Mn incorporated on the Zn sublattice in ZnO (charge +1, 4 unpaired electrons) was studied in DFT-r2SCAN, where its displacement of Mn from the lattice site equals 0.05 Å.